Simulation summary

| Formula | System | Functional | Remark | Bader charge on the reacting O atom in the transition state [e] | Bader charge on the reacting H atom in the transition state [e] | Bader charge on the reacting Zr atom in the transition state [e] | Bader charge on the reacting I atom in the transition state [e] |
|---|---|---|---|---|---|---|---|
| hydroxylated α-Al₂O₃(0001) (15.3 bridging OH nm⁻²) | reaction O-H* + ZrI4 → O-ZrI3* + HI (first ligand exchange), lateral cell size 1.37 nm² | r2SCAN+rVV10 | charges from the smooth valence density | -1.39 | 0.22 | 2.33 | -0.27 |